DFT results

crystal & space group & method & remark & result \\
\hline
Co$_{3}$ZrO$_{5}$ & P2$_{1}$/c & r2SCAN+U & - & site magnetic moment (max.) 2.59 μ_B; saturation magnetization 0.00 T; energy of the lowest non-ferromagnetic order relative to the ferromagnetic state -52 meV per magnetic atom \\
BaPbCr2O5 & P4/nmm & r2SCAN+U & - & site magnetic moment (max.) 2.30 μ_B; saturation magnetization 0.00 T; energy of the lowest non-ferromagnetic order relative to the ferromagnetic state -60.4 meV per magnetic atom \\
W$_{2}$NiCu & P1 & DFT (r2SCAN) & - & site magnetic moment (max.) 0.47 μ_B; saturation magnetization 0.02 T; abs(P(E$_{F}$)) 4 %; energy of the lowest non-ferromagnetic order relative to the ferromagnetic state 6 meV per magnetic atom \\
vanadium dioxide(M1) & - & r2SCAN+U & the magnetic order is undecided & site magnetic moment (max.) 0.82 μ_B; saturation magnetization 0.39 T; energy of the lowest non-ferromagnetic order relative to the ferromagnetic state 0.4 meV per magnetic atom \\